Q: What does DFT (PBEsol) give for neutral Al on the Ga site in trigonal AlGaNAs [P3m1] (36-atom cell) (remark: doubtful)?
A: The mean density of states in a window of roughly ±0.4 eV centred on E_F is 0.147 states/eV per atom.

Q: What does DFT (PBE) give for orthorhombic tantalum vanadium phosphide TaVP2 [Imm2]?
A: The volume per atom is 15 A^3/atom.

Task: estimate the PBE+D3(BJ) result for a film, in (110) orientation, of sodium telluride Na2Te (about 8 Å thick, with K for the outermost Na).
Answer: electron affinity 1.8 eV

Task: estimate the DFT (PBEsol) result for a neutral vacancy on the Br sublattice in rhombohedral Zn2PBr [R3m] (28-atom cell, from the pure elements).
Answer: formation energy 2.6 eV

Q: What does HSE06@PBE give for a freestanding sheet of orthorhombic AuHO2 [Pmn21] (1 layer) (remark: doubtful)?
A: The electron affinity is 4.7 eV.

Task: estimate the DFT (PBE) result for trigonal PbSi5C6 [P31m].
Answer: lattice parameter a 5.527 angstrom, c lattice constant 5.243 angstrom, ρ_calc 5.024 g/cm³, ⟨d_NN⟩ 1.921 angstrom and shortest nearest-neighbor distance 1.860 angstrom

Task: estimate the rigid-ion Morse (force field) result for a (11-20) slab of trigonal magnesium zinc oxide MgZnO2 [P3m1] (4.9 Å film).
Answer: surface formation energy 1.3 J m⁻²

Task: estimate the DFT (PBE) result for S substituting for Se (site 4 of 7) in Hf4Se7Te [Pm] (1 in 14) (remark: doubtful: it includes the strain energy of another functional's geometry).
Answer: substitutional energy -0.4 eV

Task: estimate the DFT-LDA result for an In-for-Ag substitution in tetragonal Ti2Ag intermetallic [I4/mmm] (1 in 9).
Answer: mean density of states in a window of roughly ±0.4 eV centred on E_F 0.830 states/eV per atom

Q: What does PBE+D3(BJ) give for Zn substituting for Ga (site 4 of 4) in delta-GaSe [P63mc] (1 in 24) (remark: doubtful)?
A: The total magnetization of the cell is 0.122 Bohr magnetons and the largest single-site spin moment (m_max) is 0.013 Bohr magnetons.

Q: What does DFT (PBEsol) give for MgCu [P4mm]?
A: The volume per atom is 16 A^3/atom.

Q: What does DFT (PBE) give for a freestanding sheet of rhombohedral vanadium manganese oxide VMn3O8 [R-3m] (1 layer)?
A: The net spin moment is 0.8 μB per atom.

Q: What does DFT-LDA give for a freestanding sheet of CdCl2-type NiCl2 (1 layer)?
A: The ionisation energy is 6.3 eV.

Q: What does PET-OMat-S (machine-learned potential) give for monoclinic vanadium aluminum bismuth antimonide V3Al3BiSb2 [C2]?
A: The formation energy from the elements is 0.1 eV atom⁻¹.

Q: What does DFT (PBEsol) give for a (010) slab of monoclinic PtNiCu2 intermetallic [Cm] (7.9 Å film)?
A: The net spin moment is 0.2 μB per atom.

Q: What does PBE+D3(BJ) give for a neutral vacancy on the S sublattice (site 3 of 4) in trigonal W3TaS4Se4 [P3m1] (36-atom cell, from the pure elements)?
A: The formation energy is 3.8 eV.

Task: estimate the DFT (PBEsol) result for a Ga-for-Al substitution (next to 6 Al, 2 Co, 2 Rh and 4 Ru) in tetragonal Ru4RhCoAl6 intermetallic [P4mm] (16.7% Ga) (remark: doubtful).
Answer: mean density of states in a window of roughly ±0.4 eV centred on E_F 0.550 states/eV per atom

Measurements on FeB (Pnma) find a formation enthalpy of -72.8 kJ/mol, or -0.377 eV/atom (orthorhombic, 298 K).
Task: estimate the DFT (PBE) result for β-FeB [Pnma].
Answer: formation energy from the elements -0.4 eV atom⁻¹

Q: What does PBE0@PBE give for a (001) slab of baddeleyite-type TaNO (5.1 Å film)?
A: The electron affinity is 4.1 eV.

Task: estimate the DFT-LDA result for a sheet of GaS [P63mc] (2 layers).
Answer: energy of cleavage 0.2 J m⁻²

In the lab, ZnSe (F-43m) shows a = 5.668 Å (sphalerite, 298 K) and a density of 5.26 g/cm³ (theoretical density).
Q: What does DFT (PBE) give for zincblende ZnSe [F-43m]?
A: The lattice parameter a is 5.727 angstrom, the ρ_calc is 5.105 g/cm³, the ⟨d_NN⟩ is 2.480 angstrom and the shortest nearest-neighbor distance is 2.480 angstrom.

Q: What does optB88-vdW give for a (100) slab of monoclinic cadmium tin oxide CdSnO3 [C2/m] (5.8 Å film)?
A: The surface formation energy is 0.8 J m⁻².

Task: estimate the DFT-LDA result for a (100) slab of monoclinic gallium niobium oxide GaNbO4 [C2/m] (11.9 Å film) (remark: doubtful: it includes the strain energy of another functional's geometry).
Answer: surface formation energy 1.4 J m⁻²

Q: What does GLLB-SC give for α-MgCl2?
A: The CBM effective mass is 0.41 mₑ.